First-principles data

| crystal | space group | system | functional | Bader charge of the Zn atom (defect charge -1) [e] |
|---|---|---|---|---|
| InAl3As4 | P-43m | Zn on In's site, an ordered alloy | r2SCAN meta-GGA | 0.59 |